According to r2SCAN, a single N-for-O substitution in a low-density model of amorphous InGaZnO₄ at 4.75 g/cm³ (remark: a learned potential made the glass; not checked against measurements, and a related check on crystals missed) has a standard deviation over sites of the transition level (+1/-1) of 0.18 eV and a standard deviation over sites of the transition level above valence band (+1/-1) of 0.27 eV.